First-principles data

Within DFT-LDA, ordered Ge0.5Si0.5O2 (#65) (+4.5% shear strain between [001] and [100]) is found to have a calculated band gap of 3.37 eV.